Computed values

Formula	Symmetry	Case	Theory	Remark	Result
MgVO3	Cmcm	-	Boltzmann equation in the hybrid HSE06	without scattering by spins	ratio of the best direction's lattice thermal conductivity to the worst's at 300 K by the Boltzmann equation in HSE06 1.31; lattice thermal conductivity in HSE06 at 300 K in the worst direction 12.8 W/(m K); mean lattice thermal conductivity at 300 K by the Boltzmann equation in HSE06 15.21 W/(m K)
ZrTiAs2	P-3m1	-	r2SCAN	-	volume 19 Å³/atom
SnGa4Sb2Te	I-42m	temperature: 900, bands: hse06, doping: 20	Boltzmann transport at a constant relaxation time (r2SCAN's bands fitted to HSE06's, with spin-orbit coupling)	-	Seebeck coefficient with 10²⁰ holes per cm³ at 900 K from the bands alone 190 μV/K; conductivity mass with 10²⁰ holes per cm³ at 900 K 0.41 mₑ; complexity factor with 10²⁰ holes per cm³ at 900 K 1.9; peak power factor with holes at 900 K for 10 fs 33.3 μW/(cm K²); peak power factor with holes at 900 K for 10 fs along the best axis 34.6 μW/(cm K²); ratio of the best axis's peak power factor with holes at 900 K to the worst axis's at that doping 1.1
InScTe3	Cmc21	-	HSE06	-	calculated least direct gap 1.43 eV; density 5.12 g/cm³; energy above competing phases 12 meV/atom
PbFCl-type barium hydride chloride	-	-	HSE06	-	net magnetic moment 0.0 μB/atom
AlGaTe2	P-6m2	-	r2SCAN+rVV10	-	static dielectric constant 9
Al4Ni15Nb	P4/mmm	-	r2SCAN	-	bulk modulus 208 GPa
α-germanium monoselenide	-	temperature: 600, bands: hse06, carriers: holes, doping: 19	AMSET without the carriers' screening of phonons (r2SCAN's bands fitted to HSE06's, with spin-orbit coupling)	-	Seebeck coefficient with 10¹⁹ holes per cm³ at 600 K by AMSET 337 μV/K; peak power factor with holes at 600 K by AMSET 17.3 μW/(cm K²); peak power factor with holes at 600 K by AMSET along the best axis 26.6 μW/(cm K²); ratio of the best axis's peak power factor with holes at 600 K by AMSET to the worst axis's at that doping 4.9; peak figure of merit with holes at 600 K for an assumed lattice 0.70
HgSb2	P-3m1	-	r2SCAN+D4	-	volume 37 Å³/atom
Al2Mg5Te8	I-4m2	-	time-dependent r2SCAN	-	main peak of electron energy loss by TDDFT 14.0 eV
AgPS	Pnma	-	r2SCAN+rVV10	-	density 4.63 g/cm³; energy above competing phases 39 meV/atom; cohesive energy 3.41 eV/atom
Pt3MnO6	Cmmm	-	r2SCAN+U	-	net magnetic moment 0.0 μB/atom
AlYCO	R-3m	-	HSE06, on the structure from r2SCAN+rVV10	-	electronic permittivity in HSE06 6.05
ZnMg3Te4	I-42m	-	r2SCAN+rVV10 with independent particles and G0W0's gap, at 589 nm	-	birefringence at 589 nm, if that lies below the direct gap 0.000; refractive index at 589 nm, if that lies below the direct gap 2.39
In3AsTe6	P-1	-	r2SCAN	-	electronic permittivity by r2SCAN 13.93
Ba3Te2O9	P63/mmc	element: O, site: O1	the Bethe-Salpeter equation for an X-ray absorption spectrum (on r2SCAN's bands)	at one of O's 2 sites	cross-section at the first peak of the O K edge by the Bethe-Salpeter equation 3.19 Mb
YTa2N4	Cmcm	-	G0W0@r2SCAN	-	lifetime of electrons at 2 eV by G0W0 4.4 fs; inelastic mean free path of electrons at 2 eV by G0W0 1.3 nm; inelastic mean free path of electrons at 5 eV by G0W0 1.1 nm; lifetime of holes at 2 eV by G0W0 12.1 fs; inelastic mean free path of holes at 2 eV by G0W0 3.8 nm
AgNd3GeSe7	P63	-	r2SCAN	-	formation energy -1.5 eV/atom
B6As	R-3m	-	Meep, on r2SCAN+rVV10 with the gap of HSE06	-	efficiency of a flat lens's zone at 365 nm 88 %
AlGdEuO4	I4mm	-	r2SCAN	-	calculated band gap 0.0 eV
SnAg2SrS4	I222	-	r2SCAN+rVV10	-	calculated band gap 0.5 eV
GdInO3	P63cm	temperature: 300, mass of: In, mass: 27.0	Boltzmann equation in r2SCAN, with In's mass set to 27	without scattering by spins	lattice thermal conductivity along b at 300 K by the Boltzmann equation in r2SCAN, with one element's mass changed 11.96 W/(m K); lattice thermal conductivity along c at 300 K by the Boltzmann equation in r2SCAN, with one element's mass changed 11.72 W/(m K)
ZrMo3N4	Pm-3m	-	PBEsol	-	bulk modulus 332 GPa
Ga2MgGeN4	I-42m	-	evGW0	-	calculated band gap 4.0 eV
scheelite-type BaMoO4	I41/a	-	G0W0@r2SCAN (with r2SCAN's spin-orbit coupling added)	-	calculated least direct gap by G0W0 with spin-orbit coupling 6.60 eV; calculated excess of the least direct gap over the band gap by G0W0 with spin-orbit coupling 0.00 eV
C14 Mn2Nb	-	-	r2SCAN	-	share of sunlight that a flat surface absorbs 40 %; transmittance of daylight through a film 10 nm thick 16 %; plasmonic quality −ε1/ε2 at 633 nm 0.00; reflectance at 633 nm 60 %; mean ε2 of the transitions between bands from 800 to 2500 nm 46.2; mean absorption of a small sphere in water from 700 to 1350 nm 3.3 μm² per μm³
double perovskite FeSr2SbO6	P21/c	temperature: 300	r2SCAN+U	without scattering by spins	lattice thermal conductivity in its best direction at 300 K by the Boltzmann equation in r2SCAN+U 3.38 W/(m K); mean lattice thermal conductivity with one isotope of each element at 300 K by the Boltzmann equation in r2SCAN+U 2.96 W/(m K); lattice thermal conductivity along a at 300 K by the Boltzmann equation in r2SCAN+U 2.93 W/(m K); lattice thermal conductivity along b at 300 K by the Boltzmann equation in r2SCAN+U 3.38 W/(m K); lattice thermal conductivity along c at 300 K by the Boltzmann equation in r2SCAN+U 2.56 W/(m K)
ZnLu2Se4	Fd-3m	-	Boltzmann equation in r2SCAN	-	share of the lattice thermal conductivity that is tunnelling between modes at 300 K by the Boltzmann equation in r2SCAN 4.57 %; ratio of the best direction's lattice thermal conductivity to the worst's at 300 K by the Boltzmann equation in r2SCAN 1.00; lattice thermal conductivity in r2SCAN at 300 K in the worst direction 4.19 W/(m K); mean width of the phonons, as a share of their frequency, at 300 K by the Boltzmann equation in r2SCAN 1.58 %; mean lattice thermal conductivity at 300 K by the Boltzmann equation in r2SCAN 4.19 W/(m K)
Be2PbSiP4	I-4	-	Boltzmann equation in r2SCAN	-	share of the lattice thermal conductivity that is tunnelling between modes at 300 K by the Boltzmann equation in r2SCAN 0.27 %; ratio of the best direction's lattice thermal conductivity to the worst's at 300 K by the Boltzmann equation in r2SCAN 1.24; lattice thermal conductivity in its worst direction at 300 K by the Boltzmann equation in r2SCAN 24.41 W/(m K); mean width of the phonons, as a share of their frequency, in r2SCAN at 300 K 0.4 %; mean lattice thermal conductivity in r2SCAN at 300 K 28.3 W/(m K)
Ni3Te2	P21/m	(100) surface	r2SCAN+rVV10	-	work function 4.5 eV
Ga2SnTe	I-42d	-	r2SCAN+rVV10	-	density 5.43 g/cm³; energy above competing phases 41 meV/atom; cohesive energy 3.18 eV/atom
PaCsO3	Pm-3m	-	r2SCAN	-	electronic permittivity by r2SCAN 4.59